Relaxed structures from a DFT study of the aqueous cleavage of the Zr-N bond of Zr(OH)3-NHZr(OH)3 (a cluster model of the oxidised surface of a nitride of Zr) by H2O2 (keeping its O-O bond); 3 further explicit waters

They can include metastable forms and fragments. Learned potentials proposed many of the starting structures.

The reactants' complex (15 H, 1 N, 11 O and 2 Zr atoms, singlet), relaxed in B3LYP-D4 in a continuum of water:
29
pbc="F F F"
O 1.811 3.443 0.969
Zr 0.778 1.722 0.905
O 2.508 0.606 1.327
O -0.902 2.642 0.116
N 0.734 0.428 -0.902
Zr -0.07 -1.746 -0.791
O 1.015 -2.198 -2.407
O -1.809 -1.342 -1.802
O 1.61 -1.726 0.736
O -2.979 1.058 -0.002
O -3.183 0.878 -1.42
O -0.301 -3.615 -0.113
O -0.183 0.885 2.472
O -1.394 -0.952 0.921
H 2.715 3.488 1.311
H 2.048 -0.854 1.038
H -0.922 3.224 -0.657
H 1.682 0.348 -1.284
H 1.317 -1.639 -3.135
H -1.867 -1.591 -2.736
H 1.605 -2.342 1.483
H -2.202 1.711 0.035
H -2.669 0.032 -1.605
H 0.011 -4.117 0.651
H 3.359 0.757 0.891
H 0.175 0.862 -1.643
H 0.144 0.811 3.38
H -0.948 -0.461 1.659
H -2.083 -0.312 0.605

An intermediate (15 H, 1 N, 11 O and 2 Zr atoms, singlet), relaxed in B3LYP-D4 in a continuum of water:
29
pbc="F F F"
O 3.127 -2.343 1.045
Zr 1.577 -1.067 0.958
O 1.022 0.23 2.407
O 2.829 0.397 0.057
N 0.391 -0.74 -0.871
Zr -0.686 1.313 -1.256
O -0.846 1.518 1.055
O -1.648 3.097 -1.177
O -1.363 0.78 -3.095
O 1.305 2.176 -0.81
O 1.067 1.865 -2.225
O -2.517 0.061 -0.702
O 0.199 -2.506 1.47
O -2.279 -1.428 1.449
H 4.038 -2.062 0.874
H 1.618 0.741 2.975
H 3.519 0.169 -0.583
H -0.314 -1.474 -0.976
H -1.708 1.335 1.46
H -1.777 3.639 -0.387
H -0.845 0.959 -3.892
H -1.377 -1.855 1.476
H -2.46 -0.542 0.105
H -2.9 -0.463 -1.422
H -0.16 1.103 1.654
H 0.999 -0.817 -1.692
H 0.097 -3.377 1.061
H -2.913 -2.158 1.518
H 2.005 1.45 -0.474

An intermediate (15 H, 1 N, 11 O and 2 Zr atoms, singlet), relaxed in B3LYP-D4 in a continuum of water:
29
pbc="F F F"
O 3.227 -2.144 0.867
Zr 1.494 -1.181 0.944
O 0.721 -0.091 2.453
O 2.725 0.687 0.515
N 0.581 -0.58 -0.939
Zr -0.646 1.453 -1.153
O -1.133 1.27 1.122
O -1.962 3.013 -1.038
O -1.002 1.089 -3.146
O 1.036 2.393 -0.315
O 1.088 2.36 -1.794
O -2.39 -0.074 -1.042
O 0.235 -2.752 1.126
O -2.344 -1.972 0.802
H 4.094 -1.849 1.181
H 1.241 0.428 3.085
H 3.474 0.617 -0.097
H -0.024 -1.323 -1.298
H -2.003 0.913 1.358
H -2.258 3.396 -0.201
H -0.377 1.404 -3.813
H -1.408 -2.271 0.961
H -2.378 -0.796 -0.343
H -2.614 -0.503 -1.882
H -0.473 0.809 1.713
H 1.309 -0.45 -1.65
H 0.333 -3.64 0.753
H -2.658 -1.65 1.66
H 2.111 1.442 0.17

An intermediate (15 H, 1 N, 11 O and 2 Zr atoms, singlet), relaxed in B3LYP-D4 in a continuum of water:
29
pbc="F F F"
O 2.712 -1.763 2.346
Zr 1.38 -1.728 0.821
O 0.107 -0.474 2.263
O 2.447 0.269 0.374
N -0.227 -0.816 -0.54
Zr -0.781 1.374 -0.843
O -0.728 1.732 1.234
O -2.834 0.446 -0.032
O -1.789 0.388 -2.749
O 1.141 2.161 -0.802
O 0.806 1.598 -2.132
O -1.934 2.936 -1.421
O 0.325 -3.368 1.271
O 2.399 -2.538 -0.704
H 3.022 -1.048 2.919
H 0.483 -0.311 3.14
H 3.021 0.626 1.067
H -1.078 -1.312 -0.258
H -0.059 2.365 1.53
H -3.478 0.192 -0.713
H -1.286 -0.278 -3.245
H -0.244 -3.604 2.016
H -3.314 1.026 0.58
H -2.821 2.993 -1.8
H -0.251 0.42 1.916
H 0.005 -1.208 -1.459
H -2.089 1.034 -3.41
H 3.071 -2.171 -1.293
H 1.992 1.057 -0.078

An intermediate (15 H, 1 N, 11 O and 2 Zr atoms, singlet), relaxed in B3LYP-D4 in a continuum of water:
29
pbc="F F F"
O -1.794 -1.32 -0.882
Zr -0.835 0.245 -1.931
O 0.463 -1.226 -2.538
O 0.759 1.564 -1.95
N -1.273 1.201 0.052
Zr 0.005 0.928 1.954
O 1.682 0.686 0.393
O 1.191 -0.198 3.135
O 0.677 2.802 2.131
O 0.082 -2.392 1.57
O -0.72 -1.22 1.367
O -1.597 1.159 3.134
O -2.122 0.911 -3.272
O 1.85 -1.907 -0.365
H -1.776 -2.195 -1.297
H 1.097 -0.985 -3.231
H 0.591 2.518 -1.923
H -2.24 0.976 0.309
H 1.476 1.11 -0.488
H 1.223 -1.161 3.027
H 1.473 3.205 1.759
H 0.79 -2.294 0.87
H -2.157 0.541 3.621
H -1.201 -1.36 0.444
H 1.898 -0.256 0.174
H -1.264 2.218 -0.085
H -2.279 0.654 -4.191
H 2.627 -2.454 -0.554
H 1.376 -1.751 -1.234

An intermediate (15 H, 1 N, 11 O and 2 Zr atoms, singlet), relaxed in B3LYP-D4 in a continuum of water:
29
pbc="F F F"
O -2.11 -2.313 1.254
Zr -1.408 -0.055 1.281
O 0.566 -0.935 2.035
O -0.639 1.835 1.387
N -0.377 -0.82 -0.555
Zr 1.505 0.059 -1.633
O 3.106 1.122 -2.267
O 2.3 -0.454 0.231
O 1.794 -1.588 -2.731
O 0.52 3.144 -1.308
O 1.118 2.158 -0.44
O 0.114 1.066 -2.818
O -3.061 0.438 0.273
O -2.014 -0.282 3.181
H -2.305 -2.763 0.416
H 0.844 -0.682 2.928
H -0.368 2.253 2.217
H -1.09 -0.911 -1.286
H 3.419 1.992 -1.984
H 3.189 -0.159 0.472
H 2.213 -2.422 -2.479
H 0.201 2.537 -2.045
H 0.429 2.061 0.31
H -1.877 -0.986 3.83
H 1.348 -0.748 1.399
H -0.063 -1.781 -0.38
H -0.818 0.811 -2.873
H -2.836 -2.543 1.857
H -3.701 -0.035 -0.273

The products' complex (15 H, 1 N, 11 O and 2 Zr atoms, singlet), relaxed in B3LYP-D4 in a continuum of water:
29
pbc="F F F"
O 0.487 -0.581 1.831
Zr 1.942 0.805 0.801
O 0.294 2.004 0.576
O 2.695 1.496 2.473
N 3.317 -1.117 1.123
Zr -2.834 -0.514 -1.101
O -1.402 1.324 -1.288
O -2.835 -0.37 -3.128
O 3.221 1.576 -0.516
O -1.027 -1.609 -0.832
O -1.58 -1.129 0.467
O -4.207 -1.985 -1.037
O 1.246 -0.464 -0.937
O -3.967 0.893 -0.113
H 0.76 -1.388 2.292
H -0.2 2.324 1.345
H 2.988 1.457 3.391
H 3.126 -1.856 0.441
H 3.217 -1.541 2.05
H -2.097 -0.13 -3.705
H -0.374 -0.802 1.313
H 3.338 1.427 -1.464
H -0.768 1.597 -0.551
H -4.709 -2.3 -0.273
H -1.798 2.139 -1.629
H 4.308 -0.876 1.023
H 0.323 -0.924 -0.933
H -4.848 0.643 0.203
H 1.385 -0.101 -1.825
